Simulation summary

Fe_6 cluster supported on a MoTe2 monolayer (lowest-lying isomer found, unreacted with the support) was studied in HSE06+D3(BJ)//r2SCAN+rVV10 (remark: the same calculation in r2SCAN+rVV10 missed its lab check; a larger cell may hold a lower, longer shape; the flat form isn't level), where its energy released per atom on forming the adsorbed cluster from free gas-phase atoms (positive if exothermic) equals 2.02 eV.
Within PBEsol, the band of the O-H stretch of hydrogen-bonded OH bonded to two Al (the higher in wavenumber of 2 such; one mode per cell) on amorphous Al2O3 slab bearing 7.2 OH per square nanometer of surface (in-plane cell area of 1.1 nm²) (remark: not checked against measurements; one small patch, and a learned potential made the glass) is found to have an integrated IR absorption intensity per cell, polarised along the surface normal of 91 km/mol.
The band of the antisymmetric C-H stretch of CH3 bonded to N (the 2nd highest in wavenumber of 3 such; 3 modes per cell) at the reacting site after the step Hf-O-H* + SiH(NMe2)3 → Hf-O-SiH(NMe2)2* + HNMe2 (earlier: HfCl4 binds at O-H and loses Cl as HCl, then H2O replaces the grafted group's Cl with OH, releasing HCl (three times)) on α-cristobalite SiO2(101) slab bearing 4.9 single silanols (≡Si-OH) per square nanometer of surface (in-plane cell area of 1.6 nm²) was studied in PBEsol (remark: not checked against measurements; the product may have lower forms; rough, from few k-points), where its IR band intensity per simulation cell (sum over both field directions parallel to the surface) equals 32 km/mol.
Al(iPr-amd)(C2H5)2(ads) → Al(C2H5)2(ads) + iPr-amd(ads) on NiAl(100) with Al termination (iPr-amd: N,N'-diisopropylacetamidinate) was studied in harmonic transition-state theory on r2SCAN+rVV10//rev-vdW-DF2 (remark: the same calculation in rev-vdW-DF2 missed its lab check on barriers; a bond is so stretched that an adsorbate may be little more than its pieces), where its log10 kf(200 °C) in s⁻¹ equals 7.7, its log10 kf(300 °C) in s⁻¹ equals 8.7 and its log10 kf(400 °C) in s⁻¹ equals 9.4.
An O atom (of a hydroxyl; neighbours Zn at 2.05 Å (which has 4 O), Zn at 2.23 Å (4 O), In at 2.29 Å (6 O), Zn at 2.44 Å (5 O); H at 0.972 Å; 0.97 Å from the defect) at interstitial H (charge +1; as a hydroxyl; nearest metals Zn at 2.4 Å, Zn at 2.6 Å, Zn at 2.6 Å, In at 2.7 Å and Zn at 2.8 Å) in amorphous In-Zn-O with In:Zn = 1:2 (broadening of 1 eV, energy axis shifted so the ZnO peak matches experiment) was studied in LAK with a full core hole on r2SCAN geometries (remark: such values missed their lab check; a learned potential made the glass), where its O K-edge onset energy (σ = 0.25 Mb) equals 533.51 eV, its center of mass of the O K-edge XAS spectrum between 528 and 548 eV equals 539.10 eV, its location of the 1st of 2 maxima in the O K-edge absorption cross-section equals 537.2 eV and its energy of the 2nd of 2 peaks in the O K-edge XANES equals 543.9 eV.
A Zn atom (bonded to 4 O at 1.92 to 2.06 Å) in amorphous In-Ga-Zn oxide (In:Ga:Zn = 1:3:2) (defect-free, quenched sample 8) was studied in HSE06 on r2SCAN geometries (remark: such values missed their lab check; a learned potential made the glass), where its ⁶⁷Zn quadrupolar coupling constant C_Q equals -18.8 MHz.
Within G0W0@ωB97X-D3(BJ)//ωB97X-D3(BJ), gaseous NbF2Cl2 (name: dichlorodifluoroniobium) (remark: not checked against measurements) is found to have a binding energy of occupied level 1 counted down from the HOMO, degenerate levels counted once of 8.5 eV, a binding energy of occupied level 2 counted down from the HOMO, degenerate levels counted once of 12.1 eV, a binding energy of occupied level 3 counted down from the HOMO, degenerate levels counted once of 12.5 eV, a binding energy of occupied level 4 counted down from the HOMO, degenerate levels counted once of 12.5 eV, a binding energy of occupied level 5 counted down from the HOMO, degenerate levels counted once of 12.9 eV and a binding energy of occupied level 6 counted down from the HOMO, degenerate levels counted once of 13.3 eV.
an interstitial Ga atom in densified a-SiO2 (charge state +1, averaged over cells) was studied in r2SCAN (remark: the glass is a bond-switching model), where its Ga Bader charge, initial configuration of migration equals 0.87 e, its total magnetic moment in the initial state of migration equals 0.0 Bohr magnetons, its closest-atom distance from Ga at the starting site for migration equals 2.45 Å and its elastic strain energy of the glass network at the start of migration equals 0.35 eV.
Within rev-vdW-DF2, the band of the symmetric Ru-F stretch of F bonded to three Ru (2 modes per cell) at the reacting site before the step WF4* → WF3* + F* (earlier: WF6 dissociates at its bond to F, then the fragment gives F to the face) on bare Ru(0001) (1.0 nm² cell) (remark: not checked against measurements) is found to have an integrated IR absorption intensity per cell, polarised along the surface normal of 8.7 km/mol.
A Ga atom (with a share of the trapped electrons; neighbours O at 1.87, 1.89 and 1.89 Å; nearest metal Ga at 2.41 Å; 3.21 Å from the defect) at interstitial H (charge -1; as a hydroxyl; nearest metals Ga at 2.4 Å, Ga at 2.6 Å, Ga at 2.6 Å, Ga at 2.7 Å and Ga at 2.8 Å) in Ga2O3 in the amorphous phase was studied in LAK ΔSCF on r2SCAN geometries (remark: not checked against measurements; a learned potential made the glass; metals trap two of the electrons; includes a lasting rearrangement of the glass; without the cell's charged background, about 0.2 eV higher per unit of positive charge), where its XPS chemical shift ΔEb of the Ga 2p level relative to its mean in the defect-free film equals -0.78 eV.
the cyclo-CCH2CH2CHCHCH2CH2CH adsorption structure on Ir(100) was studied in RPBE//rev-vdW-DF2 (remark: the same calculation in rev-vdW-DF2 missed its lab check; some starts fell apart, so it may be short-lived), where its ΔE_form (ref. CH4(g) and H2(g)) equals 8.93 eV.
Within r2SCAN, iridium diffusing by the vacancy mechanism in hexagonal vanadium(III) nitride (VN) (#187) (on the V sublattice, in a pair with one V vacancy) (remark: not checked against measurements) is found to have a solute–vacancy binding energy (positive = attractive) of 0.91 eV.